Simulation summary

Within HSE12s, La2ScAlO6 in R-3 is found to have a calculated direct band gap of 6.366 eV and a median ħω of optical transitions of 10.52 eV.